DFT results

At the transition-state theory on ωB97M-V//r2SCAN+rVV10 level, the reaction O-H* + AlMe3 → O-AlMe2* + CH4 (AlMe3 = trimethylaluminium) at a full inhibitor layer of (dimethylamino)trimethylsilane (bound by SiMe3(NMe2) + H* → SiC3H9* + C2H7N; 2.7 per nm²), less one molecule per cell, on amorphous Al2O3 with 7.2 OH per 100 Å² of surface (1.11 nm² surface unit cell, gas-phase pressure of 10 Pa) (remark: not checked against measurements; one patch of a glass that a learned potential made; the slab has a lower form; with estimated vibrations) shows a log10(r_net / s⁻¹) per site at 150 °C, competing reactions neglected of 4.5, a log10(r_net / s⁻¹) per site at 250 °C, competing reactions neglected of 4.4 and a log10(r_net / s⁻¹) per site at 350 °C, competing reactions neglected of 4.4.